First-principles data

When monoclinic (P21/c) HfO2 with Ce on 6.25% of the cation sites, with the dopants filling adjacent cation planes in turn, normal to the polar phase's c axis (stress-free, Hf30Ce2O64 cell) is calculated with r2SCAN+rVV10, the mean Bader charge of Ce is 2.40 e, the mean Bader charge of Hf is 2.72 e and the mean Bader charge of O is -1.35 e.
When the reaction Al(CH3)2Cl* → Al(CH3)Cl* + CH3* on Al-terminated RuAl(100) is calculated with harmonic transition-state theory on optB88-vdW//rev-vdW-DF2 (remark: the same calculation in rev-vdW-DF2 missed its lab check on barriers), the log10 of the forward rate constant in s⁻¹ (200 °C) is 4.7, the log10 of the forward rate constant in s⁻¹ (300 °C) is 6.2, the log10 of the forward rate constant in s⁻¹ (400 °C) is 7.2, the log10 of the backward rate constant in s⁻¹ (300 °C, per site at unit coverages) is 7.7 and the log10 of the reaction probability per collision from the gas (300 °C) is 0.0.
We ran rev-vdW-DF2 on decomposition of adsorbed CHC to adsorbed CH and adsorbed atomic carbon on the Rh(111) surface (remark: this method missed its lab check) and found that its activation barrier from the adsorbed reactant is 0.87 eV.
When a surface Si atom (bonded to 3 Co and Si, and to Cl and Mo of the adsorbate; 0.1 Å above the adsorbate-free surface's top heavy atom) beside reacted MoCl5 (split into Cl3Mo (on Co and Si), Cl (on Co and Si) and Cl (on Si)) on bare CoSi2(111), ending in a Si-Co-Si trilayer (coverage 0.91 per nm²) is calculated with r2SCAN ΔSCF on r2SCAN+rVV10 geometries (remark: its lab check passed, but had no case like this; other products may be lower), the core-level Si 2p3/2 binding energy (from the Fermi level, calibrated to one measured line) is 99.75 eV, the core-level Si 2p3/2 binding-energy shift (relative to the substrate's own line) is 0.36 eV, the initial-state part of the Si 2p3/2 shift (relative to the substrate's own line) is 0.33 eV and the final-state (screening) part of the Si 2p3/2 shift (relative to the substrate's own line) is 0.03 eV.
We ran harmonic transition-state theory on RPBE//rev-vdW-DF2 on COH(ad) → CO(ad) + H(ad) on β-Mo2N(001) (Mo/N-terminated) and found that its log10 of the forward rate constant in s⁻¹ (200 °C) is 5.2, its log10 of the forward rate constant in s⁻¹ (300 °C) is 6.6, its log10 of the forward rate constant in s⁻¹ (400 °C) is 7.7 and its log10 of the backward rate constant in s⁻¹ (300 °C, per site at unit coverages) is -1.3.
We ran r²SCAN on a Ga atom (bonded to 5 O; 3.22 Å from the defect) at interstitial H (charge -1; as H on metal; nearest metals Zn at 1.7 Å, Zn at 1.7 Å, Ga at 2.5 Å, Zn at 3.0 Å and Ga at 3.2 Å) in amorphous 1:1:2 indium-gallium-zinc oxide (remark: not checked against measurements; a learned potential made the glass; usually not the lowest form at this charge; without the cell's charged background, about 0.2 eV higher per unit of positive charge; with the core hole its sign may differ) and found that its initial-state Ga 1s binding-energy shift (relative to its element's mean in the defect-free film) is -0.27 eV and its initial-state Ga 1s binding-energy shift (relative to the same atom without the defect) is -0.19 eV.
We ran transition-state theory on optB88-vdW//r2SCAN+rVV10 on (cyclopentadienyl)tris(dimethylamido)hafnium adsorbed on a full inhibitor layer of methanethiol (bound by MeSH → CH3S* + ½ H2; 8.1 per nm²), less one molecule per cell, on clean W(110) (1.48 nm² surface unit cell, gas-phase pressure of 10 Pa) (remark: not checked against measurements; the reference layer relaxed to a lower form; with estimated vibrations) and found that its log10 of the equilibrium fractional coverage by the intact molecule, ignoring reactions (250 °C) is -7.7.
We ran a collision-limit estimate on ωB97M(2)//PBE0-D3(BJ) on the gas-phase reaction In(CH2tBu)Cl2 → InCl2 + CH2tBu (remark: not checked against measurements) and found that its log10 of an upper bound on the high-pressure rate constant in s⁻¹ (200 °C) is -9.2, its log10 of an upper bound on the high-pressure rate constant in s⁻¹ (300 °C) is -4.1 and its log10 of an upper bound on the high-pressure rate constant in s⁻¹ (400 °C) is -0.5.
We ran rev-vdW-DF2 on an ordered monolayer of the thiol C18H38S (R-SH → RS* + ½ H2, R = octadecyl) on clean Ag(111) (4.63 molecules/nm², 1 per cell) (remark: this kind of calculation missed its lab check; without the metal adatoms that real thiolates bind; such changes were mostly too negative) and found that its change in work function on coating is -0.58 eV.
We ran optB88-vdW//rev-vdW-DF2 on BCl on Ir(111) (remark: the same calculation in rev-vdW-DF2 missed its lab check) and found that its formation energy (against BH3(g), HCl(g) and H2(g)) is -2.94 eV.
When the aqueous reaction NH2OH + Si(OH)3(NH2) → NH3 + Si(OH)3(ONH2) (undissociated molecules at 1 mol/L in pure water, no explicit solvent) is calculated with ωB97M-V/C-PCM//B3LYP-D4 (remark: checked against only a few measurements), the Gibbs energy of reaction at 25 °C is -33.1 kJ/mol.
When the intermediate in the aqueous cleavage of the Si-H bond of Si(OH)-H on an edge of a ten-atom cage cut from silicon and capped with H, as on a (100) face (a cluster model of silicon) by water (3 further explicit waters, in pure water, associative path; at this point: adduct) is calculated with ωB97M-V/SMD//B3LYP-D4, the Si-H Wiberg bond order (bond to the leaving group) is 0.85, the intrinsic atomic orbital charge on the central Si is 0.96 e and the intrinsic atomic orbital charge on the leaving H is -0.20 e.
We ran LAK on r2SCAN geometries on a Zn atom (bonded to 3 O at 1.89 to 1.98 Å) in amorphous 4:2:3 indium-gallium-zinc oxide (defect-free quenched configuration #3) (remark: such values missed their lab check; a learned potential made the glass) and found that its quadrupole coupling C_Q of ⁶⁷Zn is 48.8 MHz.
We ran r2SCAN+rVV10 on the reaction Ru(tmm)(CO)3 → C7H5O3Ru* + H* (by C-H scission; Ru(tmm)(CO)3 = tricarbonyl(trimethylenemethane)ruthenium) at a full inhibitor layer of pyridine (bound by pyridine → C5H4N* + ½ H2; 4.6 per nm²) on clean Mo(110) (1.54 nm² periodic slab model) and found that its reacting C-H distance at the transition state is 1.54 Å, its reacting H-Mo distance at the transition state is 1.96 Å and its reacting C-Mo distance at the transition state is 2.42 Å.
When O-atom loss on electron ionization of gaseous ZrOCl (products: ZrCl⁺ + O + 2 e⁻) is calculated with r2SCAN-D4//ωB97X-D3(BJ) (remark: not checked against measurements), the thermochemical threshold energy at 0 K is 14.49 eV.
When CHNH2 adsorbed on the TiSi2 (131) facet terminated by silicon and titanium (C54 structure, a axis shortest, c axis longest) is calculated with RPBE//rev-vdW-DF2 (remark: the same calculation in rev-vdW-DF2 missed its lab check), the formation energy (against CH4(g), NH3(g) and H2(g)) is 1.25 eV.
When adsorption system of MoF6 on hydroxylated Al2O3(0001) (α phase), 15.3 bridging OH nm^-2 (molecular adsorption, coverage 0.73 nm⁻²) is calculated with r2SCAN+rVV10 (remark: not checked against measurements; a bond of the surface opens), the adsorption energy (negative if bound) is -0.86 eV.
We ran PBE0-D3(BJ)/SMD//B3LYP-D4 on the cleavage of the Si-N bond in Si(NH2)3-N(SiH3)2 (Si3N4 cluster model) by aqueous F⁻ in the presence of NH4⁺ (1 M pre-complexed etchant, +3 explicit H2O, associative route) (remark: this method missed its lab check; the change with temperature is unreliable; probably overstates the barrier, as another protonated group would leave first; ωB97M-V's Si-N barriers are far below those from measured etch rates) and found that its log10 of the Eyring rate per bond in s⁻¹ (80 °C, 1 mol/L of preassociated etchant) is 2.7.
We ran rev-vdW-DF2 on the reaction RuI* → Ru* + I* on Ru/Si-terminated CsCl-type RuSi(110) and found that its Ru-I distance in the transition state (breaking bond) is 3.96 Å, its magnitude of the transition state's imaginary frequency (rigid slab) is 36 cm-1, its net Bader charge on the adsorbate in the transition state is -0.93 e and its zero-point correction to the forward barrier is -0.01 eV.
When the reaction SiMe3(NEt2) → C7H18NSi* + H* (by C-H scission; SiMe3(NEt2) = (diethylamino)trimethylsilane) on bare Ru(0001) (1.01 nm² cell) is calculated with r2SCAN+rVV10 (remark: not checked against measurements), the reaction energy (from the separated reactants to the adsorbed products, with the surface annealed) is -2.11 eV.
We ran LAK on r2SCAN geometries on a Zn atom (bonded to 4 O; 3.65 Å from the defect) at an O vacancy (charge +2; the missing O was bonded to 1 In, 1 Ga and 2 Zn; nearest metals In at 2.3 Å, Zn at 2.4 Å, Zn at 2.5 Å, Ga at 2.8 Å and Zn at 3.4 Å) in amorphous InGaZnO4 of low density (5.24 g/cm³) (remark: such values missed their lab check; a learned potential made the glass) and found that its quadrupole coupling C_Q of ⁶⁷Zn is -25.6 MHz.
When the reaction Ge2H6(g) → Ge2H5* + H* (dissociative adsorption) at two neighbouring rebonded atoms at a step's foot (bare Si and bare Si) on clean Si(001)-(2×1) with rebonded SB steps (4.73 nm² simulation cell) is calculated with transition-state theory on rev-vdW-DF2//r2SCAN+rVV10 (remark: r2SCAN+rVV10 missed its lab check on barriers; other bonds change too; the steps were kept buckled, though a level form with spins is lower in some methods), the log10 of the rate constant of crossing the barrier in s⁻¹ (from the adsorbed state, 400 °C) is 11.5, the log10 of the rate constant of crossing the barrier in s⁻¹ (from the adsorbed state, 600 °C) is 11.7, the log10 of the rate constant of crossing the barrier in s⁻¹ (from the adsorbed state, 800 °C) is 11.8 and the log10 of the rate constant of crossing the barrier in s⁻¹ (from the adsorbed state, 1000 °C) is 11.9.
When the gas-phase dissociative ionization e⁻ + SiCl2(SMe2) → SiCl2 + Me2S⁺ + 2 e⁻ is calculated with r2SCAN-D4//ωB97X-D3(BJ) (remark: not checked against measurements), the thermochemical threshold energy at 0 K is 9.22 eV.
We ran HSE on an Al_Ge center in Ge4Se3S (P-1, triclinic) (ordered alloy, host site 2i (neighbors: 1 × S, 2 × Se, ⟨d⟩ = 2.53 Å)) (remark: not checked against measurements) and found that its highest stable charge is 1 e and its lowest stable charge is -1 e.